At the HSE06 level, ordered Ca₂AsBr₀.₅I₀.₅ (#166) (sheared by +3% between the [112̄0] and [11̄00] axes) shows a calculated energy gap of 2.15 eV. According to HSE06, Li₂ScGaSe₄ (#82) has a calculated energy gap of 3.23 eV. According to PBEsol, CaBeZn2S4 (P3m1) has a calculated energy gap of 2.24 eV. According to r2SCAN0, Ga₂SiSe (#122) ((100) biaxial strain, ε∥ = +1%, ε⊥ = 0) has a calculated energy gap of 2.49 eV. According to TPSS, Mg6GeO8 (Fm-3m) (at 12 GPa) has a calculated energy gap of 4.70 eV. According to GW (G0W0@HSE06), Be₃ZnSe₃Te (#6) has a calculated energy gap of 2.87 eV. At the HISS level, ordered Hf₀.₅Zr₀.₅Pd₂ (#65) shows a calculated energy gap of 0.00 eV. According to HSE06, Cd6ZnS2Se5 (R3m) has a calculated energy gap of 1.59 eV. According to PBEsol, RuNi₂AgAl₄ (#123) has a calculated energy gap of 0.00 eV. According to WC, Cd3HgMn2Te6 (P3m1) (remark: not the ground state; doubtful: the gap is so narrow that the bands may be crossed or inverted) has a calculated energy gap of 0.05 eV. At the TASK level, Rb₂SCl₆ (#225) (+1% [111] uniaxial strain) shows a calculated energy gap of 2.68 eV. At the r2SCAN+SOC level, MgPt₂In (#139) shows a calculated energy gap of 0.00 eV. According to HSE06, BeCdSn2Sb3As (Cm) has a calculated energy gap of 0.00 eV. At the HSE06 level, In₃Al₄P₄As₃ (#160) shows a calculated energy gap of 1.55 eV. According to r2SCAN0, Ge2SeTe (R3m) (+1.5% uniaxial strain along [1-100]) has a calculated energy gap of 1.03 eV. According to LDA, La2BiSb (P4/mmm) has a calculated energy gap of 0.00 eV. According to vdW-DF-C09, LaIrAs (I41md) (-2% biaxial strain in the (100) plane) has a calculated energy gap of 0.00 eV. As measured, unstrained LaIrAs (I41md) has a band gap of 0 eV (a metal, no gap). According to HSE06, BaMn₂P₂O (#123) has a calculated energy gap of 0.00 eV. At the DD-r2SCANH level, coesite (SiO₂) (#15) shows a calculated energy gap of 10.25 eV. As measured, SiO2 (phase not stated) has a band gap of 9.0 eV (300 K). At the MN12-SX level, ZnWN2 (P63/mmc) shows a calculated energy gap of 0.96 eV. At the HSE06 level, ordered Ba₁.₅Sr₀.₅Ag₂S₃ (#8) shows a calculated energy gap of 2.38 eV. At the HSE06+D3 level, YAlCl6 (C2) shows a calculated energy gap of 5.99 eV. According to PBEsol, PbCdSn₂Sb₄ (#82) (under biaxial strain of +1.6% in the (001) plane) has a calculated energy gap of 0.00 eV. According to HSE06, MgPd₂Cu (#123) has a calculated energy gap of 0.00 eV.